First-principles data

Formula; Space group; Theory; Remark; Result
RbK₂TeF; P4/mmm, no. 123; r2SCAN+rVV10 shifted to the HSE06 gap; -; "refractive index in the long-wavelength limit 1.90; ε_inf 3.61; refractive index at 589 nm 1.99; birefringence in the long-wavelength limit 0.020; birefringence Δn at 589 nm 0.029; Abbe number 13"
C14H14Cl2N4O4; P21/c; r2SCAN+rVV10; -; "distance to the convex hull 252 meV/atom; cohesive energy (E_coh) 4.87 eV/atom; ρ 1.64 g/cm3"
BaSr₂SnS₄; Imma, no. 74; r2SCAN+rVV10; -; "elastic constant C44 20.0 GPa; elastic constant C55 19.7 GPa; elastic constant C66 52.1 GPa"
Fe₂Al₅; P6₃/mmc, no. 194; r²SCAN; metallic, and in good metals electrons carry most of the heat; "bulk-to-shear modulus ratio 1.33; speed of sound (longitudinal) 7.53 km/s; transverse elastic wave velocity vt 4.61 km/s; Debye-averaged speed of sound 5.09 km/s; θD 629 K; minimal lattice thermal conductivity (k_min) 1.6 W m-1 K-1"
SrScPt2Zn; I-4m2; r²SCAN; -; ρλ figure of merit along the worst transport axis 21.9 ×10⁻¹⁶ Ω m²
BaTmCo₄O₇; P1, no. 1; HSE06; 4f levels left out; calculated band gap 1.91 eV
La₂PdCuAs₂O₂; P4̄m2, no. 115; r²SCAN; -; "La 5d contribution to N(EF) in states per eV per La atom 0.13; La 4f contribution to N(EF) in states per eV per La atom 0.055; Pd 4d contribution to N(EF) in states per eV per Pd atom 0.48; Cu 3d contribution to N(EF) in states per eV per Cu atom 0.27; As 4s contribution to N(EF) in states per eV per As atom 0.016; As 4p contribution to N(EF) in states per eV per As atom 0.74"
SrAg₂Zn₉; R3̄m, no. 166; r²SCAN; -; "elastic constant C11 133 GPa; elastic constant C12 59.1 GPa; elastic constant C13 44.0 GPa; elastic constant C33 158 GPa; elastic constant C44 30.7 GPa; elastic constant C14 2.9 GPa"
RbBe₂MnCl₈; P1̄, no. 2; r2SCAN+U+rVV10; -; net magnetization 0.33 μ_B/atom
Ti₅NbGa₃; P6₃/mcm, no. 193; r²SCAN; -; "Ti 3d contribution to N(EF) in states per eV per Ti atom 0.68; Nb 4d contribution to N(EF) in states per eV per Nb atom 0.34; Ga 4s contribution to N(EF) in states per eV per Ga atom 0.012; Ga 4p contribution to N(EF) in states per eV per Ga atom 0.10"
Li₃CrO₄; Pc, no. 7; r2SCAN+U; -; magnetic polarization J 0.14 T
PbTiO4; I41md; r2SCAN shifted to the HSE06 gap; -; "ordinary refractive index at 589 nm 2.47; refractive index n in the crystallographic c direction at λ = 589 nm 2.69"
Sc₃RuPd₂; P4/mmm, no. 123; r²SCAN; -; compression modulus 129 GPa
La2Au6Sn; P-3m1; r²SCAN; -; "ħω_p 3.81 eV; Fermi-surface rms average of vF 5.57 ×10⁵ m/s; electrical resistivity times electron MFP 21.2 ×10⁻¹⁶ Ω m²; min. plasma freq. 3.01 eV; max. plasma freq. 4.16 eV; resistivity–mean free path product along the best axis 18.7 ×10⁻¹⁶ Ω m²"
La₃SeS₂; Immm, no. 71; r2SCAN+rVV10; -; "elastic constant C44 21.0 GPa; elastic constant C55 89.3 GPa; elastic constant C66 20.7 GPa"
Ta₂Nb₃Ru; Cmmm, no. 65; r²SCAN; -; "elastic constant C44 77.6 GPa; elastic constant C55 74.1 GPa; elastic constant C66 91.7 GPa"
Sc₅TiIn₂; Amm2, no. 38; r²SCAN; -; "magnetic polarization J 0.30 T; P(EF) 46 %"
La₃RhPd₂In₃; P6̄2m, no. 189; r²SCAN; -; compression modulus 83 GPa
LiMnSnS4; Imma; r²SCAN; -; calculated band gap 0.30 eV
MnCl₂·H₂O; Pnma, no. 62; r2SCAN+U+rVV10; -; "Mn 3d PDOS per atom integrated over occupied states 5.2; occupied Mn 3d band center relative to the valence band maximum -2.56 eV; O 2p PDOS per atom integrated over occupied states 5.1; occupied O 2p band center relative to the valence band maximum -4.95 eV; H 1s PDOS per atom integrated over occupied states 0.3; occupied H 1s band center relative to the valence band maximum -7.87 eV"
Nb₄CTe₅; C2/m, no. 12; r²SCAN; -; "distance between the nearest niobium and carbon atoms 2.11 Å; distance between the nearest niobium and tellurium atoms 2.77 Å"
NaTm(SeO₄)₂; P1̄, no. 2; r²SCAN; -; ΔE(VB1–VB2) 0.17 eV
La₃Ag₂In₄; C2/m, no. 12; r²SCAN; -; "ρλ figure of merit along the worst transport axis 40.9 ×10⁻¹⁶ Ω m²; charge-current spin polarization Pj 31 %"
SrIr₂Sb₂; C2/m, no. 12; r²SCAN; -; "Sr 4d contribution to N(EF) in states per eV per Sr atom 0.19; Ir 5d contribution to N(EF) in states per eV per Ir atom 0.38; Sb 5s contribution to N(EF) in states per eV per Sb atom 0.041; Sb 5p contribution to N(EF) in states per eV per Sb atom 0.23"